[PBEsol] anatase TiO2 (space group I41/amd), -1.5% biaxial strain in the (100) plane: theoretical smallest direct gap = 2.452 eV; vs lab value: unstrained TiO2 (anatase, I41/amd): smallest direct gap 3.5 eV
[r2SCAN] LaFeSi (space group P4/nmm), +1% uniaxial strain along [110]: volume per atom = 20.2 Å3/atom
[r2SCAN] InGaAl2P4 (space group P3m1, trigonal), P3m1 order with 10% unlike pairs (remark: doubtful: it includes the strain energy of another functional's geometry): relative energy vs. the P3m1 ordering with 40% heteroatomic pairs = -0.238 meV/atom
[rev-vdW-DF2] Sb4Ga3BN8 (space group Pm, monoclinic) (remark: doubtful: it includes the strain energy of another functional's geometry): formation enthalpy = 0.07 eV per atom
[PET-OMat-S (machine-learned potential)] Zn3TlPAs2 (space group P-6m2), +0.5% biaxial strain in the (0001) plane: ΔE vs. the undeformed cell = 0.274 meV/atom, mean biaxial stress (tension positive) = 0.409 GPa
[PBEsol] TaSbO5 (space group P2/m, monoclinic), -1.2% biaxial strain in the (001) plane: theoretical E_gap = 0.94 eV
[r2SCAN] niobium nitride (NbN) (space group I4_1md, tetragonal), -2.25% biaxial strain in the (001) plane, other dimensions held: lowest Γ-point phonon frequency excluding acoustic modes (imaginary reported as negative) = 231.0 cm⁻¹
[optB88-vdW] zinc-blende gallium nitride (space group F-43m, cubic): bulk modulus K = 170 GPa; vs lab value: GaN (wurtzite, P63mc): bulk modulus 207 GPa (single crystal, X-ray diffraction)
[LDA] Ge9Si (space group R3m, rhombohedral): volume per atom = 21.6 Å3/atom
[PBE] BiSbSe2Te, ultrathin sheet: electron affinity (EA) = 4.83 eV
[PBE] CdSn3S4 (space group R-3m, rhombohedral), -1.5% uniaxial strain along [0001]: ΔE vs. the undeformed cell = 0.980 meV/atom, longitudinal stress in uniaxial tension (+) or compression (−) = -0.818 GPa
[PBEsol] TaTiSi2 (space group Cmmm, orthorhombic), -2% biaxial strain in the (001) plane: mean density of states in a window of roughly ±0.2 eV centred on EF = 0.529 states/eV per atom, ΔE vs. the undeformed cell = 7.798 meV/atom, mean biaxial stress (tension positive) = -4.121 GPa